Computed values

Calculations on NaLiCa₄Sb₂O₂ (space group P2/m) with hybrid DFT (HSE06) yield a calculated min. direct gap of 1.68 eV. Calculations on Zr7I6Br8 (space group R3) (temperature: 300) with derived from AMSET without the carriers' screening of phonons (r2SCAN's bands fitted to HSE06's, with spin-orbit coupling), and from the phonons' Boltzmann equation (r2SCAN+rVV10) yield a dimensionless figure of merit at 900 K, optimized over hole concentration, with the phonon thermal conductivity scaled from 300 K of 0.96. With Boltzmann equation in PET-MAD, on a structure that the potential relaxed and DFT didn't, we obtain for CdAlAsTe (space group Pmm2) (temperature: 300) an average lattice thermal conductivity at 300 K from the Boltzmann transport equation with a machine-learned potential of 8.92 W m⁻¹ K⁻¹, a lattice contribution to the thermal conductivity at 300 K, maximum over all directions (Boltzmann transport, machine-learnt potential) of 10.47 W m⁻¹ K⁻¹, a lattice thermal conductivity along the least conductive direction at 300 K (BTE, machine-learned potential) of 6.65 W m⁻¹ K⁻¹, a ratio of maximum to minimum directional lattice thermal conductivity at 300 K from the Boltzmann transport equation with a machine learning interatomic potential of 1.57, a directionally averaged lattice thermal conductivity κ_L of the isotopically pure crystal at 300 K from the phonon BTE with an ML potential of 9.08 W m⁻¹ K⁻¹ and a mean relative phonon linewidth at 300 K (BTE, machine-learning potential) of 1.19 %. Calculations on Sr3La2Bi2Sc2O7 (space group I4/mmm) with DFT (r2SCAN) yield a lowest plasma energy ħω_p over all polarisations of 0.02 eV, a ratio of the second-largest to the largest principal plasma energy of 1, a flat-surface absorptance averaged over the solar spectrum of 56 %, a visible light transmission (VLT) at 10 nm film thickness of 95 %, a localized surface plasmon resonance quality factor −ε_1/ε_2 at 633 nm of 0.00 and a spectral reflectance at 633 nm of 25 %. Calculations on Tb₂MnVO₈ (space group I-4m2) with r2SCAN+rVV10 (remark: 4f moments left out; the magnetic order is undecided) yield a max. atomic moment of 1.45 Bohr magnetons, a magnetic polarization J of 0.15 T and an energy gain of the FM state over the most stable alternative spin configuration of -3 meV per magnetic atom. Calculations on GeAsSe (space group Pnna) with TASK yield a calculated TASK band gap indirectness (E_dir − E_g) of 0.12 eV. Calculations on LiNi4O5 (space group C2/m) with r2SCAN+U yield a shear modulus of 99 GPa and a modulus of elasticity of 252 GPa. With DFT (r2SCAN), we obtain for RuGaAl (space group P4/nmm) a calculated energy band gap of 0.00 eV. Calculations on YTe₃Se (space group P4/nmm) with vdW-DF3-opt2 (remark: with spin-orbit coupling) yield a decomposition energy (negative if stable) of 71 meV atom⁻¹. Calculations on GaTh3N5 (space group Pnma) (no spin) with r2SCANh yield a calculated min. direct gap of 2.35 eV and a D_calc of 10.56 g/cm³. Calculations on CdZnAs₄ (space group F222) with r2SCAN with independent particles and HSE06's gap, where absorption reaches 1 per μm (remark: by direct transitions alone, 0.55 eV above the indirect gap) yield a threshold energy hν for an absorption coefficient of 1 per micron of 1.69 eV. Calculations on YZr₂Co₂NiSb₃ (space group P3m1) with DFT (r2SCAN) yield a volume per atom of 19.4 Å³/atom. Calculations on Ca2YTe3 (space group P4/nmm) with PBEsol with the coupling to phonons yield a linear specific heat coefficient of 4.32 mJ/(mol K²). With DFT (r2SCAN), we obtain for AgNpO₄ (space group P2₁/c) a total magnetic moment per atom of 0.00 μB per atom. With DD-RSH-CAM with spin-orbit coupling, we obtain for LiGa₂AsSe₂ (space group I-4m2) a calculated minimum direct energy gap less the fundamental gap with the dielectric-dependent range-separated hybrid DD-RSH-CAM of 0.00 eV. With DFT (r2SCAN), we obtain for Ba₃SnO (space group Imma) a shear modulus of 26 GPa and a modulus of elasticity of 63 GPa. With DFT (r2SCAN), we obtain for TbAu₃In₂ (space group P6₃/mmc) an E_f of -0.60 eV per atom. Calculations on Fe₂Sb₄O(CO₂)₄F₂₄ (space group C2) (element: O) with HSE06, with a core hole yield a maximum O 1s XPS binding-energy difference ΔBE between sites (HSE06) of 3.59 eV. With hybrid DFT (HSE06), we obtain for ZnGaO(BO₃) (space group Pnma) a calculated energy band gap of 4.64 eV. Calculations on PbSnTe2 (space group R-3m) with r2SCAN+rVV10 yield a D_calc of 7.32 g/cm³, a decomposition energy (negative if stable) of 5 meV atom⁻¹ and a cohesive energy of the solid of 3.28 eV per atom. With r2SCAN+DMFT at 600 K with a fixed double counting, paramagnetic, with an assumed rate for phonons, we obtain for Mn₂FeH₅ (space group P4/nmm) (double counting: fixed, bands: r2scan, kelvin: 600) a DMFT resistivity at 600 K of 515 micro-ohm cm and a Seebeck coefficient S of the paramagnetic phase at T = 600 K from DMFT of 26 uV/K. With DFT (PBEsol), we obtain for W₂Be₅B₄ (space group Fmmm) an E_f of -0.01 eV per atom. Calculations on GaMoO₄ (space group I4₁md) with r2SCAN+U yield a K_0 of 221 GPa. With DFT (r2SCAN), we obtain for AgCdP (space group F-43m) a volume per atom of 20.3 Å³/atom. With DFT (r2SCAN), we obtain for MgAl₂GeAs₄ (space group I-4) a calculated energy band gap of 0.93 eV. With Boltzmann equation in r2SCAN, we obtain for CuAu-ordered GaAlN₂ (temperature: 300, grain: 20) a mean κ_lat at T = 300 K obtained by solving the phonon Boltzmann equation with r2SCAN force constants of 145.18 W m⁻¹ K⁻¹, a lowest directional κ_L at 300 K (r2SCAN, phonon BTE) of 118.57 W m⁻¹ K⁻¹, a lattice thermal conductivity anisotropy ratio κ_max/κ_min at 300 K (BTE, r2SCAN) of 1.34, a mean relative phonon linewidth at 300 K (BTE, r2SCAN) of 0.30 %, a wave-like tunneling fraction of the lattice thermal conductivity at 300 K from the Boltzmann transport equation with r2SCAN of 0.00 % and an average lattice thermal conductivity at 300 K for a grain size of 20 nm (r2SCAN) of 18.1 W m⁻¹ K⁻¹. Calculations on (OF2)(CF4) (space group Imm2) with BSE on r2SCAN yield a X-ray linear dichroism (XLD) at the oxygen K edge of 24.55 Mb and a Bethe-Salpeter exciton binding energy E_b of the first O 1s absorption peak of 10.2 eV. Calculations on AcAu5 (space group P6/mmm) with DFT (r2SCAN) yield an E_f of -0.53 eV per atom. Calculations on the (10-11) Cr₃Tc₂C₄ surface (space group P6₃/mmc) (spin polarisation off) with DFT (r2SCAN) yield a WF of 4.90 eV. Calculations on K₂Ba₆Cd₇Sn₉Ge₃₀ (space group R3) (temperature: 300) with r2SCAN+rVV10 yield a LTC in the direction of easiest heat flow at 300 K from the phonon Boltzmann equation at the r2SCAN level of 0.59 W m⁻¹ K⁻¹, a directionally averaged lattice thermal conductivity κ_l at 300 K for a monoisotopic composition (Peierls–Boltzmann equation, r2SCAN) of 0.57 W m⁻¹ K⁻¹, a r2SCAN BTE 4ph share of heat-carrying phonon scattering at T = 300 K of 15.1 %, a MFP below which phonons contribute 50% of κ_lat at 300 K (r²SCAN, BTE) of 52.9 nm, a r2SCAN phonon thermal conductivity in the a direction at 300 K from Boltzmann transport theory of 0.59 W m⁻¹ K⁻¹ and a κ_ph(300 K) parallel to b from the Peierls–Boltzmann equation at the r²SCAN level of 0.59 W m⁻¹ K⁻¹. Calculations on YSi₉O₂ (space group P-3m1) (temperature: 300) with DFT (r2SCAN) yield a LTC in the direction of easiest heat flow at 300 K from the phonon Boltzmann equation at the r2SCAN level of 23.94 W m⁻¹ K⁻¹, a directionally averaged lattice thermal conductivity κ_l at 300 K for a monoisotopic composition (Peierls–Boltzmann equation, r2SCAN) of 19.47 W m⁻¹ K⁻¹, a r2SCAN BTE 4ph share of heat-carrying phonon scattering at T = 300 K of 8.3 %, a MFP below which phonons contribute 50% of κ_lat at 300 K (r²SCAN, BTE) of 39.2 nm, a r2SCAN phonon thermal conductivity in the a direction at 300 K from Boltzmann transport theory of 23.94 W m⁻¹ K⁻¹ and a κ_ph(300 K) parallel to b from the Peierls–Boltzmann equation at the r²SCAN level of 23.94 W m⁻¹ K⁻¹. Calculations on the (210) surface of K2BiIrO6 (space group Fm-3m) with DFT (r2SCAN) yield a surface energy γ of 0.45 J/m².